Q: What does DFT-r2SCAN give for Sn impurity at the Σ5 (310)[001] symmetric tilt grain boundary in face-centered cubic Ir (substituting on the most compressed Ir site, one solute atom per 0.94 nm²) (remark: this method missed its lab check)?
A: The energy change on moving the solute from a substitutional site in bulk Ir to the segregation site is -0.18 eV.